formula & space group & system & method & remark & surface energy γ [J m⁻²] \\
\hline
MgHgS2 & Pmc21 & (010) surface, 7.0 Å film & SevenNet-0+D3(BJ) (machine-learned potential) & - & 0.3 \\
In5Se & Cm & (010)-oriented surface, 7.7 Å film & r²SCAN & doubtful: it includes the strain energy of another functional's geometry & 0.3 \\
LaRuPdSi2 & I-4m2 & (100) surface, 6.2 Å film & HSE06 & doubtful: it includes the strain energy of another functional's geometry & 1.8 \\
Rb2HOBr & P21/m & (010)-oriented surface, 6.6 Å film & PET-OMAD-S (machine-learned potential) & - & 0.2 \\
Mg3Ru2PtSn3 & P-62m & (10-10)-oriented surface, 6.5 Å film & BEEF-vdW & doubtful: it includes the strain energy of another functional's geometry & 1.2 \\
BaSbAsO6 & P312 & (11-20)-oriented surface, 7.7 Å film & HSE06 & - & 0.9 \\
TaRh3 & P63/mmc & (0001) surface, 19.9 Å film & PET-OMat-S (machine-learned potential) & - & 2.2 \\
AgSn5Sb4 & I4/mmm & (100)-oriented surface, 12.0 Å film & HSE06 & doubtful: it includes the strain energy of another functional's geometry & 0.2 \\